Calculated properties

GGA-PBEsol run on Sn₃Ni₂Ag₇ in P3m1 finished: density of states within about 0.4 eV of the Fermi level = 0.570 states/eV per atom, spin polarisation near the Fermi level = -13.50 %, largest spin moment on one atom = 0.267 μB
r²SCAN run on In₃Ni₂Mn in P4/mmm, at a pressure of 3 GPa finished: density of states within about 0.4 eV of the Fermi level = 0.466 states/eV per atom, largest spin moment on one atom = 3.729 μB
r²SCAN run on Mo₄Cr₃AlNb₈ in Pm3̄m finished: density of states within about 0.4 eV of the Fermi level = 0.893 states/eV per atom
TM run on Cu₃SrBa₂As₃ in R32, ordered R32 structure with 58% unlike-atom pairs finished: density of states within about 0.4 eV of the Fermi level = 0.290 states/eV per atom
GGA-PBEsol run on FeMnNi₂ in Pmm2 finished: density of states within about 0.4 eV of the Fermi level = 1.214 states/eV per atom, spin polarisation near the Fermi level = 20.73 %, highest zone-centre vibration of the computed cell = 309.4 cm⁻¹, largest spin moment on one atom = 2.510 μB, energy relative to the Pmmm order = 57.49 meV/atom
r²SCAN run on Au₄FeV in Cmmm finished: density of states within about 0.4 eV of the Fermi level = 0.637 states/eV per atom, spin polarisation near the Fermi level = 22.15 %, largest spin moment on one atom = 3.325 μB
GGA-PBEsol run on Ni2BiCuIn8 in P422 finished: density of states within about 0.4 eV of the Fermi level = 0.459 states/eV per atom
optPBE-vdW run on Ga₆Ni₂Co₃Rh in I4/mmm finished: density of states within about 0.4 eV of the Fermi level = 0.597 states/eV per atom, spin polarisation near the Fermi level = -5.08 %, largest spin moment on one atom = 0.538 μB
GGA-PBEsol run on PtTi₂SiGe in I4/m finished: density of states within about 0.4 eV of the Fermi level = 0.645 states/eV per atom
r²SCAN run on V₃CuO₈ in C2/m, under biaxial strain of +1% in the (010) plane, other dimensions fixed (remark: doubtful) finished: density of states within about 0.4 eV of the Fermi level = 0.234 states/eV per atom, energy relative to the unstrained cell = 15.84 meV/atom
GGA-PBEsol run on Rh₂FeSe₄ in P1̄ finished: density of states within about 0.4 eV of the Fermi level = 0.631 states/eV per atom, largest spin moment on one atom = 1.460 μB
HSE run on Al₈Pt₄IrCo in C2/m, under biaxial strain of -2.4% in the (010) plane, other dimensions fixed finished: density of states within about 0.4 eV of the Fermi level = 0.124 states/eV per atom, energy relative to the unstrained cell = 24.04 meV/atom, mean in-plane stress, positive in tension = -11.53 GPa